Calculated properties

At the DFT (LDA) level, Zr4CoNi [I422] shows a volume of 17.1 Å³/atom.
According to HSE06+D3(BJ), rhombohedral S3 Se3 Sn2 V1 [R3] (-1.2% (0001) biaxial strain) has a volume of 21.4 Å³/atom.
At the DFT-PBEsol level, LaIr2SiAs [I4mm] shows a volume of 17.6 Å³/atom.
At the DFT-r2SCAN level, In6NP2As3 [P3m1] (-1% biaxial strain in the (0001) plane) shows a volume of 24.9 Å³/atom.
According to PET-MAD-S 1.6 (machine-learned potential), Y2Pt2Zn [Immm] has a volume of 20.5 Å³/atom.
According to r2SCAN+D4, tetragonal Cu1 La2 Li1 O2 S2 [P$\bar{4}$m2] (+0.8% (100) biaxial strain) has a volume of 17.1 Å³/atom.
According to PET-OMat-S+D3(BJ) (machine-learned potential), LiTiRuAs [F-43m] has a volume of 13.2 Å³/atom.
At the DFT-r2SCAN level, tetragonal Ag1 La2 Y1 [P4/mmm] shows a volume of 30.8 Å³/atom.
According to DFT-HSE06, rhombohedral Cr3 Fe1 Mo2 [R$\bar{3}$m] (uniaxial strain ∥ [11$\bar{2}$0]: -1.5%) has a volume of 12.3 Å³/atom.
According to DFT-r2SCAN, V2Pd5Pt [I4/mmm] has a volume of 14.6 Å³/atom.
According to AM05, cubic ordered Mg$_{0.25}$Cd$_{0.75}$O [P$\bar{4}$3m] has a volume of 15.2 Å³/atom.
At the vdW-DF3-opt1 level, rhombohedral Cd3 S2 Te1 [R3m] shows a volume of 28.1 Å³/atom.